First-principles data

α-quartz SiO2 (P3221, #154), pair made of interstitial O and a Zr dopant on a Si site, total magnetic moment 1 μB for q = -1 and 0 μB for q = -2, metastable configuration at q = -2
functional: HISS
ΔQ in the one-dimensional configuration coordinate diagram (-1/-2): 12.39 amu^½ Å
maximum atomic displacement between charge states -1 and -2: 2.14 Å

interstitial O close to the interface of Al2O3 on the Ga-terminated (001) surface of GaAs, 0.5 Å into the GaAs from interface 2, the lower cation-terminated (001) face of GaAs against Al2O3, bonded to 1 As + 1 Ga at charge 0, bonded to 1 Al + 2 Ga at charge -2
functional: DFT-HSE06
remark: one site in one model; one charge is only metastable; its depth differs with its charge; this method missed its lab check; includes rebonding
ΔQ = (Σ mi ΔR_i²)^½ between charge states 0 and -1: 14.9 amu^½ Å

Si-I, pair made of a Pt substitutional and an In substitutional, N↑ − N↓ equivalent to 1 μB at q = 0 and 0 μB at q = -1
functional: HISS
ΔQ in the one-dimensional configuration coordinate diagram (0/-1): 3.02 amu^½ Å
maximum atomic displacement between charge states 0 and -1: 0.16 Å

diamond-cubic Ge (Fd-3m), C on Ge's site next to P on Ge's site, net spin 0 μB at charge +1 and 1 μB at charge 0
functional: HISS
remark: the pair isn't bound at some charges
ΔQ in the one-dimensional configuration coordinate diagram (+1/0): 6.76 amu^½ Å
maximum atomic displacement between charge states +1 and 0: 0.75 Å

V_As defect in the vicinity of the interface between Al2O3 and the In-terminated (001) surface of InAs, d = 5.1 Å from interface 1 on the InAs side, upper InAs (001) face with cation termination contacting Al2O3, 4×In coordination
functional: DFT-HSE06
remark: one site in one model; one charge is only metastable; this method missed its lab check; includes rebonding
ΔQ = (Σ mi ΔR_i²)^½ between charge states +1 and -1: 21.7 amu^½ Å

diamond (C), B interstitial, total magnetic moment 0 μB for q = -1 and 1 μB for q = -2, metastable configuration at q = -1
functional: DFT-r2SCAN
remark: the same atoms are lower as another defect; one charge would lose its carrier to a band
ΔQ in the one-dimensional configuration coordinate diagram (-1/-2): 0.62 amu^½ Å
maximum atomic displacement between charge states -1 and -2: 0.08 Å

monoclinic HfO2, pair made of a Si dopant on a Hf site and a Nb dopant on a Hf site, N↑ − N↓ equivalent to 1 μB at q = -2 and 2 μB at q = -3
functional: DD-r2SCAN
remark: may be a broken-symmetry spin state; the pair isn't bound at some charges
ΔQ in the one-dimensional configuration coordinate diagram (-2/-3): 1.82 amu^½ Å
maximum atomic displacement between charge states -2 and -3: 0.12 Å

alpha-Al2O3 (R-3c, #167), Mo interstitial, N↑ − N↓ equivalent to 3 μB at q = +3 and 2 μB at q = +2
functional: DFT-r2SCAN
remark: the same atoms are lower as another defect
ΔQ in the one-dimensional configuration coordinate diagram (+3/+2): 1.53 amu^½ Å
maximum atomic displacement between charge states +3 and +2: 0.12 Å

rhombohedral LaAlO3, La monovacancy, N↑ − N↓ equivalent to 2 μB at q = -1 and 1 μB at q = -2
functional: HISS
ΔQ in the one-dimensional configuration coordinate diagram (-1/-2): 4.03 amu^½ Å
maximum atomic displacement between charge states -1 and -2: 0.26 Å

α-SnO, O monovacancy, N↑ − N↓ equivalent to 1 μB at q = +1 and 0 μB at q = 0
functional: DFT-HSE06
remark: one charge is never the lowest (negative U)
ΔQ in the one-dimensional configuration coordinate diagram (+1/0): 3.37 amu^½ Å
maximum atomic displacement between charge states +1 and 0: 0.15 Å

zincblende GaAs (F-43m, #216), pair made of an As monovacancy and a Se dopant on an As site, N↑ − N↓ equivalent to 1 μB at q = +1 and 0 μB at q = 0
functional: DFT-HSE06
remark: one charge is never the lowest (negative U)
ΔQ in the one-dimensional configuration coordinate diagram (+1/0): 11.24 amu^½ Å
maximum atomic displacement between charge states +1 and 0: 0.89 Å

wurtzite AlN (P63mc), W on Al's site, net spin 1 μB at charge +2 and 2 μB at charge +1
functional: DD-r2SCAN
ΔQ in the one-dimensional configuration coordinate diagram (+2/+1): 1.43 amu^½ Å
maximum atomic displacement between charge states +2 and +1: 0.09 Å

beta-Ga2O3, Pd dopant on a Ga site, at the Ga site with 6 O neighbors (average distance 2.00 Å), spin moment 0 μB in the +1 charge state and 1 μB in the 0 charge state
functional: DFT-r2SCAN
ΔQ in the one-dimensional configuration coordinate diagram (+1/0): 1.85 amu^½ Å
maximum atomic displacement between charge states +1 and 0: 0.22 Å

near-interface H interstitial in Al2O3/Si(001), Al2O3 on the lower Si(001) face, interface 2, 7.9 Å into the Si, bonded to 2 Si for q = +1, to 1 Si for q = -1
functional: DFT-HSE06
remark: one site in one model; its depth differs with its charge; this method missed its lab check; includes rebonding
ΔQ = (Σ mi ΔR_i²)^½ between charge states +1 and -1: 5.0 amu^½ Å

2H-WSe2, Se monovacancy, N↑ − N↓ equivalent to 0 μB at q = 0 and 1 μB at q = -1
functional: DD-r2SCAN
ΔQ in the one-dimensional configuration coordinate diagram (0/-1): 2.24 amu^½ Å
maximum atomic displacement between charge states 0 and -1: 0.09 Å

V_O near the m-ZrO2(001)/a-SiO2 interface, 3.5 Å deep in the a-SiO2 layer measured from interface 2, bonded to 2 Si
functional: DFT-HSE06
remark: one site in one model; a nearby site is lower; a lower state of another sort isn't counted; includes a wider rearrangement of the stack; this method missed its lab check; includes rebonding
ΔQ = (Σ mi ΔR_i²)^½ between charge states +2 and 0: 19.3 amu^½ Å

arsenic on the aluminum site near the interface of Al2O3 on cation-terminated In0.5Ga0.5As(001), 3.2 Å into the amorphous Al2O3 from interface 1, the upper cation-terminated (001) face of In0.5Ga0.5As against Al2O3, at a site bonded to 4 O
functional: DFT-HSE06
remark: one site in one model; one charge is only metastable; not converged with the cell's size; this method missed its lab check; includes rebonding
ΔQ = (Σ mi ΔR_i²)^½ between charge states +2 and 0: 11.9 amu^½ Å

HfZrO4 (Pc, #7), pair made of a H interstitial and a W dopant on a Hf site, total magnetic moment 2 μB for q = -1 and 1 μB for q = -2, metastable configuration at q = -1
functional: HISS
ΔQ in the one-dimensional configuration coordinate diagram (-1/-2): 4.65 amu^½ Å
maximum atomic displacement between charge states -1 and -2: 0.56 Å

zincblende InP, Sb dopant on an In site, N↑ − N↓ equivalent to 1 μB at q = +1 and 0 μB at q = 0
functional: DD-r2SCAN
ΔQ in the one-dimensional configuration coordinate diagram (+1/0): 1.83 amu^½ Å
maximum atomic displacement between charge states +1 and 0: 0.10 Å

wurtzite ZnO (P63mc), Re on Zn's site, net spin 1 μB at charge +4 and 2 μB at charge +3
functional: DFT-r2SCAN
remark: an unsure charge correction; one charge would lose its carrier to a band
ΔQ in the one-dimensional configuration coordinate diagram (+4/+3): 2.92 amu^½ Å
maximum atomic displacement between charge states +4 and +3: 0.22 Å

near-interface O interstitial in the o-HfO2(100)/a-SiO2 stack, 1.2 Å from interface 1 in a-SiO2, bonded to 2 O for q = +2 and to 1 Hf + 1 Si for q = -2
functional: DFT-HSE06
remark: one site in one model; includes a wider rearrangement of the stack; the defect moves or rebonds away from this site; its depth differs with its charge; this method missed its lab check; includes rebonding
ΔQ = (Σ mi ΔR_i²)^½ between charge states +2 and +1: 9.1 amu^½ Å

InGaZnO4 (P2/m, #10), pair made of a Li dopant on a Zn site and an Al dopant on a Ga site, cation-ordered cell, M = 1 μB at charge 0, M = 0 μB at charge -1
functional: HISS
remark: the pair isn't bound at some charges
ΔQ in the one-dimensional configuration coordinate diagram (0/-1): 2.70 amu^½ Å
maximum atomic displacement between charge states 0 and -1: 0.16 Å

V_N near the Si2N2O/Si(001) interface, 2.4 Å deep in the a-Si2N2O layer measured from interface 1, bonded to 3 Si
functional: DFT-HSE06
remark: one site in one model; one charge is only metastable; the defect moves or rebonds away from this site; this method missed its lab check; includes rebonding
ΔQ = (Σ mi ΔR_i²)^½ between charge states +1 and -1: 14.0 amu^½ Å

H_i near the nitrided SiO2/4H-SiC(11-20) interface, bonded to 1 C + 1 Si at q = +1 and to 3 Si at q = -1, 4H-SiC, 3.7 Å from interface 1
functional: DFT-HSE06
remark: one site in one model; this method missed its lab check; includes rebonding
ΔQ = (Σ mi ΔR_i²)^½ between charge states +1 and -1: 2.6 amu^½ Å

wurtzite GaN (P63mc), Cd on Ga's site next to Mg on Ga's site, net spin 1 μB at charge -1 and 0 μB at charge -2
functional: DFT-r2SCAN
remark: the pair isn't bound at some charges
ΔQ in the one-dimensional configuration coordinate diagram (-1/-2): 1.16 amu^½ Å
maximum atomic displacement between charge states -1 and -2: 0.06 Å

alpha-quartz GeO2 (P3121), S on O's site, net spin 1 μB at charge +1 and 0 μB at charge 0
functional: HISS
remark: the same atoms are lower as another defect
ΔQ in the one-dimensional configuration coordinate diagram (+1/0): 2.56 amu^½ Å
maximum atomic displacement between charge states +1 and 0: 0.15 Å

3C-GaP, Ni dopant on a Ga site, N↑ − N↓ equivalent to 3 μB at q = 0 and 2 μB at q = -1
functional: DD-r2SCAN
ΔQ in the one-dimensional configuration coordinate diagram (0/-1): 1.80 amu^½ Å
maximum atomic displacement between charge states 0 and -1: 0.14 Å

antiferrodistortive SrTiO3, Cd dopant on a Ti site, N↑ − N↓ equivalent to 0 μB at q = 0 and 1 μB at q = -1
functional: DD-r2SCAN
remark: one charge is never the lowest (negative U); depends on the cell's size; may include a distortion of the host itself
ΔQ in the one-dimensional configuration coordinate diagram (0/-1): 6.59 amu^½ Å
maximum atomic displacement between charge states 0 and -1: 0.59 Å

2H-MoS2 (P63/mmc), interstitial H, net spin 1 μB at charge 0 and 0 μB at charge -1
functional: DFT-HSE06
ΔQ in the one-dimensional configuration coordinate diagram (0/-1): 1.30 amu^½ Å
maximum atomic displacement between charge states 0 and -1: 0.23 Å

monoclinic ZrO2, Ni dopant on a Zr site, N↑ − N↓ equivalent to 1 μB at q = +1 and 2 μB at q = 0
functional: DFT-HSE06
remark: the same atoms are lower as another defect
ΔQ in the one-dimensional configuration coordinate diagram (+1/0): 2.02 amu^½ Å
maximum atomic displacement between charge states +1 and 0: 0.28 Å

O-site N near the a-Al2O3/a-InGa3Zn2O8 interface, distance to interface 1 = 2.5 Å, in a-InGa3Zn2O8, nearest neighbors 2 × Ga, 2 × Zn
functional: DFT-HSE06
remark: one site in one model; a metastable level; the glass itself may hold the carrier; includes a wider rearrangement of the stack; this method missed its lab check; includes rebonding
ΔQ = (Σ mi ΔR_i²)^½ between charge states +1 and 0: 16.3 amu^½ Å

Hf-site Ga near the a-HfO2/a-In3GaZn2O8 interface, 5.8 Å deep in the a-HfO2 layer measured from interface 2, bonded to 6 O
functional: DFT-HSE06
remark: one site in one model; involves a charge at which the stack's own anions bond to each other; this method missed its lab check; includes rebonding
ΔQ = (Σ mi ΔR_i²)^½ between charge states +1 and -1: 9.9 amu^½ Å